Computed values

Compound & System & Method & Remark & C_Q(¹⁷O) [MHz] & Electric field gradient asymmetry parameter \\
\hline
glassy InGaZnO$_{4}$ & O atom (bonded to 2 In and 2 Zn; 2.95 Å from the defect) at interstitial H (charge +1; as a hydroxyl; nearest metals Ga at 2.4 Å, Zn at 2.5 Å, Zn at 2.7 Å, Zn at 2.8 Å and Ga at 3.0 Å) & r²SCAN & such values missed their lab check; a learned potential made the glass & 3.28 & 0.28 \\